Calculated properties

Crystal, Symmetry, Functional, Hole mass (in the ab plane) [m_e], Hole mass (along c) [m_e]
ordered K1.5Li0.5CrO4, "P-3m1, No. 164", DFT-r2SCAN, 3.8, 6.5